* TaVGe [Imma]: HSE06 hybrid DFT calculated band gap 0.00 eV
* orthorhombic Na₂CdBr₄ [Cmmm, No. 65]: r²SCAN+D4 volume 28.7 Å³ per atom